[HSE06 ΔSCF on r2SCAN+rVV10 geometries] Si0.5Ge0.5(100)-(2×1), with one Cl on each dimer atom, Xe atom (no bond to the surface) of reacted XeF2 (split into Xe (with no bond to the surface), F (on Ge and Si) and F (on Si)), coverage 0.82 per nm² (remark: not checked against measurements; one random arrangement of the alloy; other products may be lower): shift in Xe 3d5/2 core ionisation energy relative to xenon attached to 2 F in XeF2 gas = -4.46 eV
[PBEsol ΔSCF on r2SCAN+rVV10 geometries] bare (111)-oriented palladium surface, Xe atom (bonded to Pd of the surface) of reacted XeF2 (split into Xe (on Pd) and 2 × F (on Pd)), coverage 0.95 per nm² (remark: not checked against measurements; other products may be lower): work-function-corrected Xe 3d5/2 binding energy shift vs. Xe with 2 bonded F neighbours in XeF2 vapour (Φ of the adsorbate-free surface added) = -4.61 eV